Computed values

MoRe₂Te₄ [No. 1] by r2SCAN+rVV10 → smallest molybdenum–molybdenum separation d_min 2.64 Å, smallest rhenium–rhenium separation d_min 2.65 Å, closest Re–Te contact distance 2.69 Å
Sr₃Ga₄ [No. 63] by DFT-r2SCAN → smallest gallium–gallium separation d_min 2.72 Å, closest Sr–Ga contact distance 3.27 Å
TaTe₂Cl₂ [No. 12] by r2SCAN+rVV10 → closest Ta–Cl contact distance 2.60 Å, smallest tellurium–tellurium separation d_min 2.67 Å
La₄GaSn₃ [No. 25] by DFT-r2SCAN → closest Ga–Sn contact distance 2.84 Å, smallest tin–tin separation d_min 2.99 Å, closest La–Ga contact distance 3.28 Å, closest La–Sn contact distance 3.32 Å
Sn₂SCl₂ [No. 11] by r2SCAN+rVV10 → closest Sn–Cl contact distance 2.60 Å, closest Sn–S contact distance 2.62 Å
Fr₂B₂S₅ [No. 63] by r2SCAN+rVV10 → closest B–S contact distance 1.75 Å, closest Fr–S contact distance 3.54 Å
LaCoGe [P4/nmm] by DFT-r2SCAN → closest Co–Ge contact distance 2.49 Å, closest La–Co contact distance 2.99 Å
SrCaCuGe3 [Fmmm] by DFT-r2SCAN → closest Cu–Ge contact distance 2.34 Å, closest Ca–Ge contact distance 3.27 Å, closest Sr–Ge contact distance 3.29 Å
La₂Sn [No. 139] by DFT-r2SCAN → smallest lanthanum–lanthanum separation d_min 3.11 Å, closest La–Sn contact distance 3.42 Å
antiperovskite Sm₃InN by DFT-r2SCAN → closest Sm–N contact distance 2.47 Å, closest Sm–In contact distance 3.49 Å
LiTiSi₂O₆ [No. 15] by r2SCAN+U → closest Si–O contact distance 1.60 Å, closest Ti–O contact distance 1.97 Å, closest Li–O contact distance 2.02 Å
Lu(NO₃)(OH)₂ [No. 4] by r2SCAN+rVV10 → closest H–O contact distance 0.97 Å, closest N–O contact distance 1.21 Å, closest Lu–O contact distance 2.26 Å
NaLiCu₂O₄ [No. 8] by DFT-r2SCAN → closest Cu–O contact distance 1.81 Å, closest Li–O contact distance 1.87 Å, closest Na–O contact distance 2.25 Å
Mg₂Rh₂Ge₃ [No. 12] by DFT-r2SCAN → closest Rh–Ge contact distance 2.46 Å, closest Mg–Rh contact distance 2.69 Å
HfZr2IrAu2Al3 [Amm2] by DFT-r2SCAN → closest Au–Al contact distance 2.61 Å, closest Ir–Al contact distance 2.61 Å, closest Hf–Ir contact distance 2.72 Å, closest Zr–Ir contact distance 2.77 Å
Mn₂CrGa [No. 123] by DFT-r2SCAN → closest Mn–Cr contact distance 2.67 Å, closest Mn–Ga contact distance 2.67 Å